Crystal; Symmetry; Case; Method; Result
CaMgZn2Al; No. 119; +1.5% biaxial strain in the (001) plane, other dimensions held; LDA; electronic density of states near the Fermi level (within about 0.2 eV) 0.502 states/eV per atom
BaLa; No. 187; -; HSE06; "electronic density of states near the Fermi level (within about 0.2 eV) 1.693 states/eV per atom; polycrystalline shear modulus in the Voigt-Reuss-Hill approximation 5.53 GPa; Hill-averaged Young's modulus 14.79 GPa; second-order elastic constant C11 23.56 GPa; second-order elastic constant C12 17.68 GPa; second-order elastic constant C13 5.51 GPa"
Cu3Te2; No. 164; on the lattice of Ag3Te2; r²SCAN+D4; electronic density of states near the Fermi level (within about 0.2 eV) 0.490 states/eV per atom
CaLu3; P-6m2; -; PBEsol; "electronic density of states near the Fermi level (within about 0.2 eV) 1.609 states/eV per atom; average Fermi velocity 1.522 10⁵ m/s; unscreened plasma energy averaged over polarisation directions 2.014 eV; Drude plasma frequency for light polarized along c 1.728 eV; ρ × λ (directional average) 20.93 10⁻¹⁶ Ω m²; ρ0λ within the basal plane 19.34 10⁻¹⁶ Ω m²"
TiNbP2; P-3m1; on the lattice of TiWP2; HISS; "electronic density of states near the Fermi level (within about 0.2 eV) 0.435 states/eV per atom; average Fermi velocity 4.631 10⁵ m/s"
C54 titanium disilicide; -; -1.2% uniaxial strain along [100]; rSCAN; electronic density of states near the Fermi level (within about 0.2 eV) 0.349 states/eV per atom
W3Rh5; No. 38; at 6 GPa; HSE06; electronic density of states near the Fermi level (within about 0.2 eV) 0.569 states/eV per atom
ZrAgGa2; No. 123; -; r2SCAN; "electronic density of states near the Fermi level (within about 0.2 eV) 0.332 states/eV per atom; average Fermi velocity 6.792 10⁵ m/s"